Calculated properties

formula; space group; case; theory; remark; result
cobalt monosilicide; P213; unsupported Ø 0.42 nm nanowire with [111] axial orientation, made, 10 atoms per repeat, as Co5Si5; r2SCAN; -; "share of the bulk's bonds lost in the ideal cut (bonds of up to 2.75 Å) 57 %; share of undercoordinated atoms in the ideal cut 100 %"
amorphous Al2O3 film surface with an areal OH density of 7.2/nm²; -; "reaction O-H* + Hf(NMe2)4 → O-Hf(NMe2)3* + HNMe2 (Hf(NMe2)4 = tetrakis(dimethylamido)hafnium) at a full inhibitor layer of aniline (bound by aniline + OH* → C6H6N* + H2O; 4.5 per nm²), less one molecule per cell,, 1.11 nm² cell, gas at 10 Pa"; transition-state theory on r²SCAN+rVV10; "not checked against measurements; from a constrained structure, not a true saddle; one patch of a glass that a learned potential made; the final products' energy is unknown; the slab has a lower form; with estimated vibrations"; "log10 of the net rate per site in s⁻¹, ignoring competing reactions (150 °C) -49.0; log10 of the net rate per site in s⁻¹, ignoring competing reactions (250 °C) -40.8; log10 of the net rate per site in s⁻¹, ignoring competing reactions (350 °C) -35.3"